{"compound": "SiHCl3/Ge(100) adsorption system, bare p(2×2) substrate with buckled dimers", "system": "coverage 0.78 per nm², intact", "method": "r2SCAN+rVV10", "remark": "at best metastable, as a reacted form is lower in r2SCAN+rVV10", "net Bader charge on the adsorbate [e]": -0.04, "vacuum level shift on adsorption [eV]": -0.09}
{"compound": "a-Si3N4 surface bearing 4.3 NH2 groups and 4.3 NH groups per nm²", "system": "reaction N-H* + HfCpCl3 → N-Hf(C5H5)Cl2* + HCl (HfCpCl3 = trichloro(cyclopentadienyl)hafnium), 1.16 nm² cell", "method": "HSE06-D3(BJ)//r2SCAN+rVV10", "remark": "not checked against measurements; its edge-sharing tetrahedra may be unusually reactive; one patch of a glass that a learned potential made; the adsorbed by-product has given its proton to another atom; the slab has a lower form", "reaction energy (from the separated reactants to the adsorbed products) [eV]": -1.18, "desorption energy of the gaseous product [eV]": 0.70}
{"compound": "CF3C(O)O adsorbed on Rh(111)", "method": "optB88-vdW//rev-vdW-DF2", "remark": "the same calculation in rev-vdW-DF2 missed its lab check", "formation energy (against H2O(g), CH4(g), HF(g) and H2(g)) [eV]": 3.51}
{"compound": "B2 PdLi", "system": "r2SCAN structure", "method": "PBEsol + Boltzmann transport with a constant relaxation time", "remark": "the same calculation in r2SCAN missed its lab check on Hall coefficients for a constant mean free path", "ordinary weak-field Hall coefficient at 295 K (negative if electron-like) [×10⁻¹⁰ m³/C]": -1.31}
{"compound": "Ru–CH3C(CH)C(CH2)CH3 bond cleavage in Ru(CH3C(CH)C(CH2)CH3)(CO)3*, yielding Ru(CO)3* and CH3C(CH)C(CH2)CH3*, on Ru(10-15)", "method": "harmonic transition-state theory on RPBE//rev-vdW-DF2", "log10 of the forward rate constant in s⁻¹ (200 °C)": 8.9, "log10 of the forward rate constant in s⁻¹ (300 °C)": 9.6, "log10 of the forward rate constant in s⁻¹ (400 °C)": 10.1, "log10 of the backward rate constant in s⁻¹ (300 °C, per site at unit coverages)": 9.1}
{"compound": "polar orthorhombic (Pca21) Hf0.5Zr0.5O2 with La on 3.12% of the cation sites, Sc on 3.12% of the cation sites and compensating vacancies on 1.56% of the O sites", "system": "stress-free, one quasi-random Hf15Zr15LaScO63 cell, uniform polarization reversal with the polar and spacer layers swapping roles", "method": "r2SCAN+rVV10", "remark": "another path to the same state is lower", "volume per cation site (at the transition state) [Å³]": 35.96, "calculated band gap (at the transition state) [eV]": 4.0}
{"compound": "amorphous oxide with a metal composition of In:Ga:Zn = 2:1:2", "system": "O atom (bonded to 2 In and 1 Ga; to 2 In and 2 Ga without the defect; 2.58 Å from the defect) at an O vacancy holding one H (charge -1; as H on metal; the missing O was bonded to 1 In, 1 Ga and 2 Zn; nearest metals Ga at 1.5 Å, In at 1.9 Å, Zn at 2.2 Å, In at 3.0 Å and In at 3.6 Å)", "method": "LAK on r2SCAN geometries", "remark": "such values missed their lab check; a learned potential made the glass; metals trap two of the electrons, and in HSE06 such forms are almost never as stable as charge +1", "quadrupole coupling C_Q of ¹⁷O [MHz]": 4.03}
{"compound": "CCCCC/IrAl(110) with mixed Al/Ir termination", "method": "RPBE//rev-vdW-DF2", "remark": "the same calculation in rev-vdW-DF2 missed its lab check", "formation energy (against CH4(g) and H2(g)) [eV]": 11.10}